Computed values

Within r2SCAN meta-GGA, NbW4Cr (P4/mmm, #123) is found to have a modulus of the chromium nuclear quadrupole coupling e²Qq/h of 5.93 MHz and a Cr NQR frequency ν_NQR (highest line) of 2.96 MHz.
WTeO6 (R-3, #148) was studied in r2SCAN meta-GGA, where its tungsten electric field gradient (V_zz) equals -3.19 ×10²¹ V/m², its η of the EFG at W equals 0.00, its tellurium electric field gradient (V_zz) equals -1.38 ×10²¹ V/m², its η of the EFG at Te equals 0.00, its oxygen electric field gradient (V_zz) equals 11.8 ×10²¹ V/m² and its η of the EFG at O equals 0.04.
Ca3AlSb3 (Pnma) was studied in r2SCAN+rVV10, where its occupation n_3p per Al atom equals 2.1, its occupation n_5s per Sb atom equals 1.7, its Sb 5s-band center vs. VBM (occupied states) equals -8.99 eV, its occupation n_5p per Sb atom equals 4.5 and its Sb 5p-band center vs. VBM (occupied states) equals -1.99 eV.
La2RuInC (P4/mmm, #123) was studied in r2SCAN meta-GGA, where its compression modulus equals 92 GPa.
Sr2RhCu3As4 (P-4m2, #115) was studied in r2SCAN meta-GGA, where its enthalpy of formation equals -0.62 eV per atom.
HfZr3Zn2 (P4/mmm, #123) was studied in r2SCAN meta-GGA, where its real dielectric function ε_1(633 nm) equals -3.9 and its imaginary relative permittivity (2nk) at 633 nm equals 21.
Within r2SCAN+rVV10, C28H12F4I2N2 (P-1) is found to have a m_e*[100] of 3.2 m_e.
Within HSE06 hybrid DFT, Cs4CuAgAs2 (C2/m, #12) is found to have a calculated E_g (direct) of 1.72 eV and a calculated band gap with SOC of 1.62 eV.
MgTi2O5 (P21) was studied in r2SCAN meta-GGA, where its elastic stiffness C44 equals 92.9 GPa, its elastic stiffness C55 equals 62.9 GPa, its elastic stiffness C66 equals 82.5 GPa, its elastic stiffness C15 equals -8.1 GPa, its elastic stiffness C25 equals 9.3 GPa and its elastic stiffness C35 equals 18.0 GPa.
Within r2SCAN meta-GGA, Rb2Li3GaO4 (Ibam, #72) is found to have a mean Bader charge on rubidium atoms of 0.83 e, a mean Bader charge on lithium atoms of 0.88 e, a mean Bader charge on gallium atoms of 1.75 e and a mean Bader charge on oxygen atoms of -1.51 e.
Sc4CBi2N (P-3m1) was studied in r2SCAN meta-GGA, where its unscreened Drude plasma energy equals 4.69 eV, its minimum unscreened plasma energy over polarizations equals 1.41 eV, its lowest plasmon energy equals 14.12 eV, its fraction of incident sunlight absorbed by an opaque specimen equals 42 %, its fraction of daylight transmitted by a 10-nm-thick film equals 35 % and its bandwidth of hyperbolic dispersion equals 0.37 eV.
Within r2SCAN meta-GGA, Cs3RbV2O7 (C2/m, #12) is found to have an electron m* (∥ b) of 8.8 m_e, a conduction-band effective mass at 4° from [101] of 9.0 m_e and an electron mass 22° off the c-axis of 11 m_e.
C2H5BrN6PbS (P2_1/c, #14) was studied in r2SCAN+rVV10, where its electron effective mass m* equals 2.70 m_e.
BaLaPd10 (Pmmm, #47) was studied in r2SCAN meta-GGA, where its ratio of absorption cross-section to particle volume for a small sphere suspended in water at wavelengths of 400 to 700 nm equals 16 μm²/μm³ and its ratio of absorption cross-section to particle volume for a small sphere suspended in water at wavelengths of 700 to 1350 nm equals 5.0 μm²/μm³.
Within r2SCAN meta-GGA, Nb3SiB (Cmcm, #63) is found to have an elastic stiffness C44 of 125 GPa, an elastic stiffness C55 of 138 GPa and an elastic stiffness C66 of 154 GPa.
Within r2SCAN+rVV10, Na7USe6 (R3, #146) is found to have a shortest U–Se bond length of 2.77 Å and a shortest Na–Se bond length of 2.80 Å.